monoclinic ZrPtS$_{4}$ [P2/m, No. 10]
functional: PET-OMat-S (machine-learned potential)
remark: doubtful: it includes the strain energy of another functional's geometry
formation energy from the elements: -0.8 eV atom⁻¹

rhombohedral Ga$_{2}$Al$_{3}$P$_{2}$As$_{3}$ [R3m, No. 160]
functional: MACE-MPA-0+D3(BJ) (machine-learned potential)
min. optical phonon freq. at Γ (imag. as negative): 50.59 cm⁻¹

tetragonal ZrAgSi$_{2}$ [P4/nmm, No. 129]
functional: PBEsol
formation energy from the elements: -0.5 eV atom⁻¹

hexagonal NbMoS$_{4}$ [P$\bar{6}$m2, No. 187]
functional: PBE+D3(BJ)
average volume per atom: 18 Å³/atom

rutile TiO2 [P42/mnm], -1% biaxial strain in the (001) plane
functional: LDA
E$_{strain}$: 2.560 meV/atom
average in-plane stress (σ$_{xx}$ + σ$_{yy}$)/2 (tensile > 0): -4.176 GPa

tetragonal Co$_{2}$NiAl [I4/mmm, No. 139], under +0.75% shear between [100] and [001]
functional: PBEsol
total magnetic moment per atom: 0.7 μB per atom

TaNb4CrN6 [P3m1], -0.8% uniaxial strain along [11-20]
functional: vdW-DF-cx
average volume per atom: 10 Å³/atom

tetragonal MgMnSe$_{2}$ [P$\bar{4}$m2, No. 115], at a pressure of 0.5 GPa
functional: r2SCAN
total magnetic moment per atom: 0.0 μB per atom

hexagonal Ga$_{2}$AlN$_{3}$ [P6$_{3}$mc, No. 186]
functional: optB88-vdW
hole effective mass (harmonic mean over directions): 0.547 m₀

WZ AlAs
functional: PBE+D3(BJ)
min. optical phonon freq. at Γ (imag. as negative): 67.09 cm⁻¹
average ε$_{∞}$: 9.329
expt.: AlAs (sphalerite, F-43m): electronic permittivity = 8.16 (extrapolated to high frequency)

tetragonal WMoO$_{6}$ [P4mm, No. 99], (001) in-plane biaxial strain of -1.5%
functional: PBE
average volume per atom: 14 Å³/atom

tetragonal MoRuCuAl$_{6}$ [I4mm, No. 107]
functional: PET-OMat-S (machine-learned potential)
arithmetic mean of the Voigt and Reuss shear moduli: 27.00 GPa
Hill Young's modulus E$_{H}$: 74.53 GPa
elastic stiffness constant C$_{11}$: 119.8 GPa
elastic stiffness constant C$_{12}$: 101.2 GPa
elastic stiffness constant C$_{13}$: 88.54 GPa
elastic stiffness constant C$_{33}$: 136.6 GPa

orthorhombic TaWMo$_{2}$Si$_{8}$ [Pmmm, No. 47], (100) in-plane biaxial strain of +1.5%
functional: SCAN
DOS within ~0.4 eV of E$_{F}$: 0.198 states/eV per atom

orthorhombic Rb$_{3}$LiGe$_{4}$ [Pnma, No. 62]
functional: HSE06
calculated direct band gap: 1.644 eV

rhombohedral PtAgCu$_{2}$ [R$\bar{3}$m, No. 166]
functional: EAM (force field)
remark: without LO-TO splitting
top zone-centre optical mode: 224 cm⁻¹

trigonal Cr$_{2}$Te$_{3}$ [P$\bar{3}$1c, No. 163]
functional: HSEsol
calculated band gap E$_{g}$: 0.0 eV

SrPbHf2O6 [Pmm2]
functional: WC
hole effective mass (harmonic mean over directions): 0.733 m₀

tetragonal Bi$_{2}$O$_{2}$Se [I4/mmm, No. 139]
functional: MACE-MPA-0 (machine-learned potential)
remark: without LO-TO splitting
top zone-centre optical mode: 417 cm⁻¹

tetragonal ZrSiO$_{4}$ [P$\bar{4}$2$_{1}$m, No. 113]
functional: r2SCANh
calculated band gap E$_{g}$: 4.1 eV
expt.: ZrSiO4 (amorphous): band gap = 6.0 eV

TiHfGe2Si2 [C2]
functional: PET-OMAD-S (machine-learned potential)
B$_{0}$: 125 GPa

AgCuAs2S2 [Pmn21]
functional: PBE
unit-cell parameter a: 3.886 Å
unit-cell parameter b: 11.88 Å
cell length c: 5.692 Å
density: 4.871 g/cm^3
average nearest-neighbor distance: 2.325 Å

tetragonal LiCl [I4/mmm, No. 139]
functional: rev-vdW-DF2
conduction-band effective mass: 0.53 m₀

monoclinic La$_{2}$Ru$_{3}$Fe$_{3}$Si$_{4}$ [P2/m, No. 10]
functional: vdW-DF-cx
total magnetic moment per atom: 0.3 μB per atom

rhombohedral ScInN$_{2}$ [R$\bar{3}$m, No. 166]
functional: r2SCAN
hole effective mass (harmonic mean over directions): 0.425 m₀